Calculated properties

With HSE06, we obtain for HfNTa2 (#129) a lowest optical phonon at the zone centre (negative if imaginary) of 78.87 cm⁻¹.